Computed values

Compound, Symmetry, System, Functional, Result
Hf1 Se8 Ta1 Ti2, #8, "neutral Seᵢ, 36-atom cell, from the pure elements", rVV10, E_f 2.15 eV
Ba1 F6 Sn1 V1, #1, "neutral Baᵢ, 27-atom cell", HISS, calculated largest energy gap near the Fermi level 1.039 eV; calculated occupied-unoccupied gap 0.653 eV; total spin moment per cell 7 μB; maximum site-projected spin moment 2.305 μB